{"formula": "Mo4VRu", "sg": "P4/mmm, no. 123", "xc": "HSE12s", "computed electronic band gap [eV]": 0.00}
{"formula": "CdMgSSe", "sg": "R3m, no. 160", "case": "+0.75% biaxial strain parallel to (0001)", "xc": "MS-PBEl", "computed minimum direct energy gap [eV]": 1.634}
{"formula": "BaO2", "sg": "Immm, no. 71", "xc": "AFQMC", "cohesive energy of the solid [eV atom⁻¹]": 4.466}
{"formula": "Ag3NbSe4", "sg": "P-43m", "xc": "r²SCAN", "average volume per atom [Å^3/atom]": 29.8}